band alignment (HSE06, as a correction to r2SCAN+rVV10) predicts that a (110)-oriented surface of zincblende aluminum phosphide (against: water) has a margin for making hydrogen at pH 7 by HSE06 of 0.06 eV, a margin for making oxygen at pH 7 by HSE06 of 0.93 eV and a limiting margin for splitting neutral water by HSE06 at the most stable face of 0.06 eV. band alignment (HSE06, as a correction to r2SCAN+rVV10) predicts that a (001)-oriented surface of zinc phosphorus trisulfide (Zn₂P₂S₆) (C2/m) (against: water) has a margin for making hydrogen at pH 7 by HSE06 of 0.69 eV, a margin for making oxygen at pH 7 by HSE06 of 1.38 eV and a limiting margin for splitting neutral water by HSE06 at the most stable face of 0.69 eV.